First-principles data

We ran r2SCAN on Hf4CN (#109) and found that its E_form is -1.04 eV/atom.

When Rh2Zn3 (I4/mmm) is calculated with r2SCAN, the E_form is -0.41 eV/atom.

We ran r2SCAN on Zr5Sn3P (P63/mcm) and found that its E_form is -0.93 eV/atom.

We ran r2SCAN+rVV10 on Ca4Pd5P5 (#63) and found that its E_form is -1.07 eV/atom.

We ran r2SCAN on Zr3Cu4Ga4 (#71) and found that its E_form is -0.48 eV/atom.

When GaCl2 (gallium dichloride) (#52) is calculated with HSE06+D3, the E_form is -1.22 eV/atom. Experimentally, it has a formation enthalpy of -168.2 kcal/mol for Ga2Cl4.

When Fe3GaGe2 (#191) is calculated with r2SCAN, the E_form is -0.08 eV/atom.

When Ca2LaSbO6 (#14) is calculated with r2SCAN, the E_form is -2.85 eV/atom.

We ran HSE06+D3 on MgSb4Te7 (#164) and found that its E_form is -0.27 eV/atom.

We ran r2SCAN+rVV10 on ThOTe (P4/nmm) and found that its E_form is -2.93 eV/atom.

When MnFeGa (#123) is calculated with r2SCAN, the E_form is -0.04 eV/atom.

We ran HSE06 on Ag2CdSiO4 (#82) and found that its E_form is -1.34 eV/atom.